With rVV10, we obtain for a free-standing 2D crystal of SnCuO₂ (P4mm) (2 layers) (remark: doubtful) a density of states at the Fermi energy of 0.257 states/eV per atom.